DFT results

DFT (r2SCAN) gives HfTiNi2W2 (Imm2) a mean distance from W to its 6 nearest neighbours of 2.536 Å.